Computed values

r2SCAN gives a lithium dopant on a magnesium site (site 1 of 2) in Ba₅SrMg₄ (P4/mmm, tetragonal) (1 in 16) a lattice constant a of 4.396 Å, a lattice constant c of 23.91 Å, a mean distance from the doped site to its 8 nearest neighbours of 3.832 Å and a change in volume per atom of 0.286 %.
r2SCAN predicts that SnZn₂HgS₄ (P4̄2m, tetragonal) has a density of 4.966 g/cm³, a mean distance to the nearest neighbour of 2.440 Å, a lattice constant a of 5.641 Å, a lattice constant c of 6.076 Å, a mean distance from Hg to its 4 nearest neighbours of 2.600 Å and a mean distance from Zn to its 4 nearest neighbours of 2.364 Å.